Simulation summary

Task: estimate the r²SCAN result for Li5MgHf18N24 (Cmmm).
Answer: volume per atom 11.2 Å³ per atom

Task: estimate the r2SCAN+rVV10 result for As₂S (Cmcm).
Answer: volume per atom 25.4 Å³ per atom

Q: What does an optimally tuned hybrid with spin-orbit coupling give for GaAlF4 (Cc)?
A: The calculated E_g is 5.17 eV.

Task: estimate the AMSET without the carriers' screening of phonons (r2SCAN's bands fitted to HSE06's, with spin-orbit coupling) result for KSbSn (R3m) (temperature: 600, bands: hse06, carriers: electrons, doping: 19).
Answer: Seebeck coefficient calculated with AMSET at 600 K and an electron concentration of 10¹⁹ cm⁻³ -378 μV K⁻¹

Q: What does HSE06 give for ZnInAl2As3Se (R3m)?
A: The calculated lowest direct bandgap is 1.47 eV, the calculated energy gap including spin-orbit interaction is 1.34 eV, the density ρ is 4.59 g/cc and the decomposition energy (negative if stable) is 26 meV atom⁻¹.

Task: estimate the r2SCAN+rVV10 result for Ni₆Sb₅Sm₃ (P-6) (remark: 4f moments left out).
Answer: net magnetization 0.00 μ_B/atom

Q: What does r²SCAN give for BDy₃Pb (Pm-3m) (remark: 4f moments left out)?
A: The net magnetization is 0.00 μ_B/atom.

Q: What does PBEsol give for a (001)-oriented AlOs₄Si₃ surface (P4/mmm)?
A: The surface energy is 2.38 J/m2.

Task: estimate the r2SCAN+rVV10 result for a (01-14)-oriented Bi₂Ca₃Se₄Y₃ surface (P-3m1).
Answer: surface energy 0.59 J/m2

Task: estimate the r2SCAN+U result for Ti₂O₃ (dititanium trioxide) (Fddd).
Answer: max. atomic moment 0.69 Bohr magnetons, μ_0M 0.00 T and energy of the lowest non-ferromagnetic order relative to the ferromagnetic state -47 meV per magnetic atom

Task: estimate the HSE06 result for In₁₁N₁₂Y (Cm) (carriers: electrons).
Answer: minimum eigenvalue of the electron effective mass tensor at the HSE06 level 0.12 m0, HSE06 conduction-band effective mass in the heavy-mass direction 0.12 m0, assured m*_DOS,e (HSE06) 0.11 m0, n-type Fermi surface complexity factor N_v*K* from HSE06 0.9, assured electron complexity factor (HSE06) 0.9 and minimum vertical separation between the two lowest conduction bands near the CBM (HSE06) 3 eV

Task: estimate the r²SCAN result for Ag₃Ge₆La₃O₂₄Sc₄ (I4₁22).
Answer: volume per atom 13.0 Å³ per atom